interstitial oxygen near the interface of SiO2 with Si0.5Ge0.5(001) pseudomorphically strained to Si (on the a-SiO2 side, 0.3 Å from interface 1, bonds to Si: 2 at charge 0, 2 at charge -2) was studied in hybrid DFT (HSE06) (remark: one site in one model; shallow levels aren't counted), where its stable charge state for E_F from E_V to E_C in Si0.5Ge0.5 equals 0.00 e.